crystal; system; method; remark; result
polar orthorhombic (Pca21) ZrO2 with La on 6.25% of the cation sites and Ta on 6.25% of the cation sites; (001) film at +2% biaxial strain, one quasi-random Zr28La2Ta2O64 cell, uniform polarization reversal with the polar and spacer layers swapping roles; HSE06 on r²SCAN+rVV10 geometries; "not checked against measurements; the path passes a structure below both polar states; the band's highest image may be no saddle"; polarization switching barrier 17.0 meV per formula unit
polar orthorhombic (Pca21) Hf0.5Zr0.5O2 with Al on 6.25% of the cation sites and H on 3.12% of the anion sites; stress-free, one quasi-random Hf15Zr15Al2O62H2 cell, uniform polarization reversal with oxygen crossing the cation planes, through Pbcm; GGA-PBEsol; not checked against measurements; "polarization switching barrier 155.5 meV per formula unit; energy of the switched state relative to the initial state, with the dopant sites unchanged 30.9 meV per formula unit; spontaneous polarisation along c, taken as half the switched charge 72.8 μC/cm²"
Zn and Sn co-doped wurtzite AlN (4.17% and 4.17% of cation sites, respectively); zero stress, single Al44Zn2Sn2N48 SQS, lowest-energy unconstrained switching path found, 48 f.u. reversed; GGA-PBEsol; not checked against measurements; polarization switching barrier 88.9 meV per formula unit
ZrO2:(Y,Cl) in the polar Pca2₁ phase, 3.12% cation-site Y and 1.56% anion-site Cl; stress-free, single Zr31YO63Cl special quasirandom structure, collective polarization reversal through the Pbcm intermediate with oxygen crossing the cation planes; HSE06 on r²SCAN+rVV10 geometries; not checked against measurements; polarization switching barrier 154.7 meV per formula unit
polar orthorhombic (Pca21) ZrO2 with Sn on 6.25% of the cation sites; biaxially strained (+2%) (001) film, single Zr30Sn2O64 SQS, coherent polarization reversal by exchange of the polar and nonpolar spacer layers; GGA-PBEsol; not checked against measurements; "polarization switching barrier 10.8 meV per formula unit; energy of the switched state relative to the initial state, with the dopant sites unchanged 0.0 meV per formula unit; spontaneous polarisation along c, taken as half the switched charge 42.6 μC/cm²"
La–Sc co-doped polar o-phase ZrO2 (Pca2_1) with La on 3.12% and Sc on 3.12% of cation sites, compensated by vacancies on 1.56% of O sites; stress-free, single Zr30LaScO63 special quasirandom structure, collective polarization reversal through the Pbcm intermediate with oxygen crossing the cation planes; r²SCAN+rVV10; not checked against measurements; "polarization switching barrier 124.5 meV per formula unit; energy of the switched state relative to the initial state, with the dopant sites unchanged -1.9 meV per formula unit; spontaneous polarisation along c, taken as half the switched charge 65.3 μC/cm²"
polar Pca2₁ ZrO2 with anion-site N at 3.12% and charge-compensating O vacancies at 1.56% of the O sites; film normal (001), 0% biaxial strain, Zr32O61N2 supercell, collective polarization reversal through Pbcm (No. 57), oxygen crossing the cation planes; r²SCAN+rVV10; not checked against measurements; "polarization switching barrier 149.6 meV per formula unit; energy of the switched state relative to the initial state, with the dopant sites unchanged 18.6 meV per formula unit; spontaneous polarisation along c, taken as half the switched charge 66.5 μC/cm²"
polar Pca2₁ HfO2 containing Sc on 6.25% of cation sites together with compensating O-site vacancies on 1.56% of O sites; biaxially strained (+2%) (001) film, single Hf30Sc2O63 SQS, coherent polarization reversal by exchange of the polar and nonpolar spacer layers; HSE06 on r²SCAN+rVV10 geometries; "not checked against measurements; the path passes a structure below both polar states; may be too low, as this method's own top may lie elsewhere"; polarization switching barrier 12.7 meV per formula unit
polar orthorhombic (Pca21) Hf0.5Zr0.5O2 with Sn on 6.25% of the cation sites; (111) film, 0% biaxial strain, one Hf15Zr15Sn2O64 SQS, lowest-barrier unconstrained switching path found, 32 f.u.; r²SCAN+rVV10; not checked against measurements; polarization switching barrier 56.7 meV per formula unit
wurtzite AlN with Zn on 8.33% of the cation sites and Hf on 8.33% of the cation sites; (0001) film at +3% biaxial strain, one quasi-random Al40Zn4Hf4N48 cell, lowest unconstrained path found for polarization reversal in 48 formula units; r²SCAN+rVV10; not checked against measurements; polarization switching barrier 69.7 meV per formula unit
Hf0.5Zr0.5O2:(Ba,Ta) in the polar Pca2₁ phase, on 6.25% and 12.5% of cation sites respectively; stress-free, single Hf13Zr13Ta4Ba2O64 special quasirandom structure, collective polarization reversal through the Pbcm intermediate with oxygen crossing the cation planes; r²SCAN; not checked against measurements; "polarization switching barrier 96.8 meV per formula unit; energy of the switched state relative to the initial state, with the dopant sites unchanged 2.9 meV per formula unit; spontaneous polarisation along c, taken as half the switched charge 66.4 μC/cm²"
Mg and Sn co-doped wurtzite AlN (25% and 25% of cation sites, respectively); zero stress, single Al24Mg12Sn12N48 SQS, lowest-energy unconstrained switching path found, 48 f.u. reversed; HSE06 on r²SCAN+rVV10 geometries; not checked against measurements; polarization switching barrier 77.1 meV per formula unit
polar orthorhombic (Pca21) Hf0.25Zr0.75O2 with Ge on 3.12% of the cation sites; stress-free, one quasi-random Zr24Hf7GeO64 cell, uniform polarization reversal through the tetragonal structure; HSE06 on r²SCAN+rVV10 geometries; not checked against measurements; polarization switching barrier 26.1 meV per formula unit
ZrO2:(Al,W) in the polar Pca2₁ phase, on 6.25% and 3.12% of cation sites respectively; stress-free, single Zr29Al2WO64 special quasirandom structure, collective polarization reversal through the Pbcm intermediate with oxygen crossing the cation planes; GGA-PBEsol; not checked against measurements; "polarization switching barrier 136.6 meV per formula unit; energy of the switched state relative to the initial state, with the dopant sites unchanged 7.5 meV per formula unit; spontaneous polarisation along c, taken as half the switched charge 78.7 μC/cm²"
Hf0.5Zr0.5O2:(Mg,Ta) in the polar Pca2₁ phase, on 6.25% and 12.5% of cation sites respectively; zero stress, one Hf13Zr13Ta4Mg2O64 SQS supercell, coherent switching path through the t-phase; r²SCAN+rVV10; "not checked against measurements; the tetragonal structure is distorted"; "polarization switching barrier 55.9 meV per formula unit; energy of the switched state relative to the initial state, with the dopant sites unchanged -8.4 meV per formula unit; spontaneous polarisation along c, taken as half the switched charge 52.2 μC/cm²"
polar orthorhombic (Pca21) ZrO2 with Ba on 3.12% of the cation sites and W on 3.12% of the cation sites; stress-free, one quasi-random Zr30BaWO64 cell, lowest unconstrained path found for polarization reversal in 32 formula units; GGA-PBEsol; not checked against measurements; polarization switching barrier 16.1 meV per formula unit